First-principles data

formula; symmetry; case; theory; remark; surface energy [J/m²]; experimental value
chalcopyrite AlCuSe2; I-42d, No. 122; (110) surface, 4.0 Å film; RPBE; doubtful: it includes the strain energy of another functional's geometry; 0.23; -
CSi3; Fmm2, No. 42; (100) surface, 8.5 Å film; PET-OMat-S (machine-learned potential); -; 1.20; -
TaHfN2; P-6m2, No. 187; (11-20) surface, 9.1 Å film; GGA-PBE; -; 2.31; -
AlGa2As2Sb; I-4m2, No. 119; (100) surface, 8.4 Å film; MACE-MPA-0 (machine-learned potential); -; 0.50; -
Ni; Fm-3m; (111) surface, 12.0 Å film; CHGNet 0.3.0 (machine-learned potential); -; 1.72; Ni (Fm-3m): mean surface energy 1.81 J/m² (at the melting point)
RbGeCl3; P21/m; (100) surface, 5.5 Å film; SCAN; doubtful: it includes the strain energy of another functional's geometry; 0.12; -
ordered Ga0.5Al0.5N; Pmn21, No. 31; (100) surface, 9.5 Å film; GGA-PBEsol; doubtful: it includes the strain energy of another functional's geometry; 2.15; -
HfTiNbN3; I4mm; (110) surface, 6.6 Å film; GGA-PBE; doubtful: it includes the strain energy of another functional's geometry; 1.39; -
MnP-type PdGe; Pnma, No. 62; (100) surface, 5.9 Å film; GGA-PBE; -; 1.24; -
MoWGe2Si2; Amm2, No. 38; (010) surface, 4.6 Å film; PET-OMAD-S (machine-learned potential); -; 1.89; -
CuSe2; Pnnm; (100) surface, 5.1 Å film; revPBE; doubtful: it includes the strain energy of another functional's geometry; 0.32; -
ZrTaC2; R-3m; (11-20) surface, 6.4 Å film; MACE-MPA-0 (machine-learned potential); -; 2.94; -